Calculated properties

glassy Si-Mg-O-N (cation ratio Si:Mg = 78:22, N/(N+O) = 0.15) | r2SCAN with HSE06's shift (remark: a learned potential made the glass) | computed Tauc gap: 5.81 eV | refractive index at 633 nm: 1.608
glassy Ge–Si–Te (21 at.% Ge, 39 at.% Si and 40 at.% Te) | r2SCAN with HSE06's shift (remark: a learned potential made the glass; this method failed a lab check: Tauc gap, between like materials) | computed Tauc gap: 0.710 eV
amorphous Si76B24 oxide | r2SCAN with HSE06's shift (remark: a learned potential made the glass) | computed Tauc gap: 8.23 eV | refractive index at 633 nm: 1.467
glassy Si0.65Al0.35Ox | r2SCAN with HSE06's shift (remark: a learned potential made the glass) | computed Tauc gap: 6.47 eV | refractive index at 633 nm: 1.509
glassy BAlOx (B:Al = 61:39) | r2SCAN with HSE06's shift (remark: a learned potential made the glass) | computed Tauc gap: 6.89 eV | refractive index at 633 nm: 1.539
amorphous Ta50La44Hf6 oxide | r2SCAN with HSE06's shift (remark: a learned potential made the glass) | computed Tauc gap: 5.02 eV | refractive index at 633 nm: 2.063
amorphous Sb30Ge20Se50 | r2SCAN with HSE06's shift (remark: a learned potential made the glass; this method failed a lab check: Tauc gap, between like materials) | computed Tauc gap: 0.915 eV
amorphous Si65Ba35 oxide | r2SCAN with HSE06's shift (remark: a learned potential made the glass) | computed Tauc gap: 6.16 eV | refractive index at 633 nm: 1.619
amorphous Sb33Ge7S50Se10 | r2SCAN with HSE06's shift (remark: a learned potential made the glass; this method failed a lab check: Tauc gap, between like materials) | computed Tauc gap: 1.78 eV
glassy Si0.61Li0.25B0.14Ox | r2SCAN with HSE06's shift (remark: a learned potential made the glass) | computed Tauc gap: 7.00 eV | refractive index at 633 nm: 1.503
glassy Ga–Ge–Se (26 at.% Ga, 42 at.% Ge and 32 at.% Se) | r2SCAN with HSE06's shift (remark: a learned potential made the glass; this method failed a lab check: Tauc gap, between like materials) | computed Tauc gap: 0.822 eV
amorphous Si46Al30Ca24 oxide | r2SCAN with HSE06's shift (remark: a learned potential made the glass) | computed Tauc gap: 6.44 eV | refractive index at 633 nm: 1.587
glassy Si-B-O-N (cation ratio Si:B = 69:31, N/(N+O) = 0.45) | r2SCAN with HSE06's shift (remark: a learned potential made the glass) | computed Tauc gap: 5.22 eV | refractive index at 633 nm: 1.706
glassy BAlYOx (B:Al:Y = 50:29:21) | r2SCAN with HSE06's shift (remark: a learned potential made the glass) | computed Tauc gap: 6.58 eV | refractive index at 633 nm: 1.668
glassy Sn–Ge–Sb–Se (8 at.% Sn, 20 at.% Ge, 42 at.% Sb and 30 at.% Se) | r2SCAN with HSE06's shift (remark: a learned potential made the glass; this method failed a lab check: Tauc gap, between like materials) | computed Tauc gap: 0.297 eV
glassy Ga0.52Si0.28W0.2Ox | r2SCAN with HSE06's shift (remark: a learned potential made the glass) | computed Tauc gap: 4.51 eV | refractive index at 633 nm: 1.721
glassy Ta0.5Bi0.3Ti0.2Ox | r2SCAN with HSE06's shift (remark: a learned potential made the glass) | computed Tauc gap: 4.02 eV | refractive index at 633 nm: 2.253
glassy Si-Al-O-N (cation ratio Si:Al = 90:10, N/(N+O) = 0.2) | r2SCAN with HSE06's shift (remark: a learned potential made the glass) | computed Tauc gap: 6.25 eV | refractive index at 633 nm: 1.610
amorphous Ge10Se60Te30 | r2SCAN with HSE06's shift (remark: a learned potential made the glass; this method failed a lab check: Tauc gap, between like materials) | computed Tauc gap: 1.08 eV
amorphous Si62B33P5 oxide | r2SCAN with HSE06's shift (remark: a learned potential made the glass) | computed Tauc gap: 8.17 eV | refractive index at 633 nm: 1.457
glassy Zn0.69W0.19Ge0.12Ox | r2SCAN with HSE06's shift (remark: a learned potential made the glass) | computed Tauc gap: 3.71 eV | refractive index at 633 nm: 1.952
glassy AlHfLaOx (Al:Hf:La = 76:19:5) | r2SCAN with HSE06's shift (remark: a learned potential made the glass) | computed Tauc gap: 6.02 eV | refractive index at 633 nm: 1.785
glassy Ta0.52Ba0.3Te0.18Ox | r2SCAN with HSE06's shift (remark: a learned potential made the glass) | computed Tauc gap: 4.29 eV | refractive index at 633 nm: 1.968
glassy Zr0.5Hf0.3La0.2Ox | r2SCAN with HSE06's shift (remark: a learned potential made the glass) | computed Tauc gap: 5.19 eV | refractive index at 633 nm: 2.137